hybrid DFT (HSE06) gives Se2 Sn1 Sr1 in R3̄m, #166 an assured Fermi surface complexity factor for electrons from HSE06 of 1.1, an assured m*_DOS,e (HSE06) of 0.28 m₀, a minimum vertical separation between the two lowest conduction bands near the CBM (HSE06, up to 5 eV) of 1.14 eV and an averaged effective mass of the heavier carrier type with the HSE06 hybrid functional of 0.37 m₀.
hybrid DFT (HSE06) predicts that As1 In1 Li1 P1 Zn1 in Pmm2, #25 has an assured Fermi surface complexity factor for electrons from HSE06 of 0.9, an assured m*_DOS,e (HSE06) of 0.09 m₀, a minimum vertical separation between the two lowest conduction bands near the CBM (HSE06, up to 5 eV) of 0.61 eV and an averaged effective mass of the heavier carrier type with the HSE06 hybrid functional of 0.30 m₀.